Cu2CdSnTe3S in Cm by PET-OMat-S (machine-learned potential) -> volume 28.5 A^3/atom
ordered MgZn0.5Cd0.5In in P-4m2 by rMS-RPBEl -> density of states N(E) averaged over approximately EF ± 0.4 eV 0.349 states/eV per atom
HfZrN2O in I4mm, +0.5% strain applied along the [110] axis by r²SCAN -> volume 17.5 A^3/atom
PF5 in P63/mmc by rVV10 -> lowest ω_opt(Γ) (< 0 if imaginary) 37.00 cm^-1
ordered Ba0.5Sr0.5TiO3 in Fm-3m by r²SCAN -> mass density 5.603 g/cm^3, mean distance to the closest neighbouring atom 2.140 Å, cell length a 7.905 Å, mean nearest-neighbour (NN) distance of strontium for a coordination number of 12 2.795 Å, mean nearest-neighbour (NN) distance of barium for a coordination number of 12 2.795 Å
ZrGe in Cmcm, lattice parameters set to ZrSi values by LDA -> theoretical VBM–CBM gap 0.00 eV [measured: unstrained ZrGe (Pnma): band gap = 0 eV (metallic, no gap)]
Hf2ZrSSe5 in Cm by mTASK -> theoretical VBM–CBM gap 1.43 eV
Mo2RuIr5Al4 in I4/mmm, -0.8% strain applied along the [100] axis by HSE06 -> theoretical VBM–CBM gap 0.00 eV
MoRh2 in Cmcm by HSE06 (remark: without LO-TO splitting) -> highest Γ-point phonon frequency 246 cm^-1
Mg2ZnN2 in I4/mmm, -2% strain applied along the [100] axis by vdW-DF-C09 -> volume 11.8 A^3/atom
Ti4IrRh3Sb4 in P-43m by GGA-PBEsol (remark: doubtful) -> static dielectric constant κ 26.7
BaGeSi in P-6m2 by HSE06 (remark: doubtful: it includes the strain energy of another functional's geometry) -> E_f -0.37 eV/atom